First-principles data

Formula; Space group; Method; Highest magnetic moment on any atom [Bohr magnetons]; Magnetization [T]; FM stabilisation energy against the most favourable competing order [meV per magnetic atom]
Ag8PdGa7O16; C2/m; HSE06; 0.55; 0.00; -12